Calculated properties

Calculations on SrAuGa$_{3}$ [I4mm, no. 107] with r2SCAN meta-GGA yield an interband ε$_{2}$ at 0.5 eV of 44, an interband ε$_{2}$ at 0.75 eV of 19, an interband ε$_{2}$ at 1 eV of 21, an interband ε$_{2}$ at 1.25 eV of 31, an interband ε$_{2}$ at 1.5 eV of 37 and an interband ε$_{2}$ at 2 eV of 14.
With r2SCAN meta-GGA, we obtain for Cs$_{2}$AgSrF$_{6}$ [I4/mmm, no. 139] a computed VBM–CBM gap of 0.86 eV.